{"compound": "BaAu", "space_group": "Pnma, #62", "system": "(100) slab, 4.1 Å thick film", "method": "DFT-HSE06", "remark": "doubtful", "density of states within about 0.2 eV of the Fermi level [states/eV per atom]": 1.255}
{"compound": "V5RuFe4", "space_group": "P4/mmm, #123", "system": "(110) slab, 8.1 Å thick film", "method": "DFT-PBEsol", "density of states within about 0.2 eV of the Fermi level [states/eV per atom]": 1.101, "spin polarisation near the Fermi level [%]": 22.70, "largest spin moment on one atom [μB]": 0.845}
{"compound": "Sc2Ni3Zn", "space_group": "P63/mmc, #194", "system": "(10-10) slab, 8.6 Å thick film", "method": "DFT-HSE06", "density of states within about 0.2 eV of the Fermi level [states/eV per atom]": 0.574}
{"compound": "LuZn2", "space_group": "Imma, #74", "method": "r²SCAN+SOC", "density of states within about 0.2 eV of the Fermi level [states/eV per atom]": 0.454}
{"compound": "ScCo6Ge6", "space_group": "P6/mmm, #191", "system": "(10-11) slab, 7.5 Å thick film", "method": "DFT-r2SCAN", "density of states within about 0.2 eV of the Fermi level [states/eV per atom]": 0.732}
{"compound": "MgYSc4", "space_group": "P4/mmm", "method": "DFT-PBEsol", "density of states within about 0.2 eV of the Fermi level [states/eV per atom]": 1.613, "shear modulus (Hill average) [GPa]": 26.58, "Young's modulus (Hill average) [GPa]": 67.77, "elastic constant C11 [GPa]": 92.91, "elastic constant C12 [GPa]": 14.51, "elastic constant C13 [GPa]": 43.79}
{"compound": "RhPd8", "space_group": "I4/mmm, #139", "system": "(110) slab, 11.6 Å thick film", "method": "MVS", "density of states within about 0.2 eV of the Fermi level [states/eV per atom]": 2.278}
{"compound": "Pt2Ni5", "space_group": "I4/mmm, #139", "method": "DFT (LDA)", "density of states within about 0.2 eV of the Fermi level [states/eV per atom]": 1.736, "spin polarisation near the Fermi level [%]": -63.05, "largest spin moment on one atom [μB]": 0.653}
{"compound": "TiAgZnIn", "space_group": "P4mm, #99", "system": "(110) slab, 6.3 Å thick film", "method": "HSEsol", "density of states within about 0.2 eV of the Fermi level [states/eV per atom]": 0.609}
{"compound": "TiNbCAs", "space_group": "P-3m1", "system": "(11-20) surface, 4.9 Å film", "method": "DFT-PBEsol", "density of states within about 0.2 eV of the Fermi level [states/eV per atom]": 0.552}
{"compound": "YPt2Sn", "space_group": "P63/mmc, #194", "system": "(10-10) slab, 11.7 Å thick film", "method": "DFT-r2SCAN", "density of states within about 0.2 eV of the Fermi level [states/eV per atom]": 0.450}
{"compound": "AgCu3Ni2Sn2", "space_group": "R-3m, #166", "system": "(11-20) slab, 10.7 Å thick film", "method": "DFT-HSE06", "density of states within about 0.2 eV of the Fermi level [states/eV per atom]": 0.303}
{"compound": "LaRuSi2", "space_group": "P21/m", "method": "r²SCAN+SOC", "density of states within about 0.2 eV of the Fermi level [states/eV per atom]": 0.387}
{"compound": "ZrCoSi", "space_group": "P21/m, #11", "system": "(010) slab, 7.5 Å thick film", "method": "DFT-HSE06", "density of states within about 0.2 eV of the Fermi level [states/eV per atom]": 0.413}
{"compound": "Rh3Al4", "space_group": "R-3m, #166", "system": "(0001) slab, 13.4 Å thick film", "method": "SCAN+rVV10", "density of states within about 0.2 eV of the Fermi level [states/eV per atom]": 0.460}
{"compound": "AuIn8", "space_group": "I4/mmm, #139", "system": "(101) slab, 8.2 Å thick film", "method": "DFT-PBEsol", "remark": "doubtful", "density of states within about 0.2 eV of the Fermi level [states/eV per atom]": 0.379}
{"compound": "MnS2", "space_group": "R-3m, #166", "system": "ultrathin sheet, number of layers: 1", "method": "rVV10", "density of states within about 0.2 eV of the Fermi level [states/eV per atom]": 0.284, "spin polarisation near the Fermi level [%]": -32.10, "largest spin moment on one atom [μB]": 2.848, "magnetocrystalline anisotropy (positive for an easy axis) [meV/atom]": -0.016, "magnetocrystalline anisotropy per area of the film (positive for an easy axis) [mJ/m²]": -0.081, "orbital moment of the most magnetic element [μB]": 0.001}
{"compound": "LaCuGa3", "space_group": "I4mm, #107", "method": "DFT (LDA)", "density of states within about 0.2 eV of the Fermi level [states/eV per atom]": 0.288}
{"compound": "Hf2WGa2", "space_group": "P4/mbm, #127", "system": "(100) slab, 6.9 Å thick film", "method": "v2-sregTM", "density of states within about 0.2 eV of the Fermi level [states/eV per atom]": 0.735}
{"compound": "Pd3AuCu", "space_group": "C2/c, #15", "system": "(001) slab, 4.5 Å thick film", "method": "DFT-r2SCAN", "density of states within about 0.2 eV of the Fermi level [states/eV per atom]": 1.421}
{"compound": "Sr2Cu6As5", "space_group": "I4/mmm", "system": "(101) surface, 12.4 Å film", "method": "DFT-r2SCAN", "remark": "doubtful: the cells may differ in a second way, such as a distortion that only some of them made, so their differences needn't come from the stated change", "density of states within about 0.2 eV of the Fermi level [states/eV per atom]": 0.328}
{"compound": "YbPb", "space_group": "P4/mmm, #123", "system": "(110) slab, 5.0 Å thick film", "method": "DFT-HSE06", "remark": "doubtful", "density of states within about 0.2 eV of the Fermi level [states/eV per atom]": 0.383}
{"compound": "CoCu3Al4", "space_group": "P4/mmm", "system": "(110) surface, 4.1 Å film", "method": "WC", "density of states within about 0.2 eV of the Fermi level [states/eV per atom]": 0.457, "largest spin moment on one atom [μB]": 0.734}
{"compound": "Sr2Pd2Ag", "space_group": "P4/mbm, #127", "system": "(100) slab, 18.5 Å thick film", "method": "r²SCAN+SOC", "density of states within about 0.2 eV of the Fermi level [states/eV per atom]": 0.425}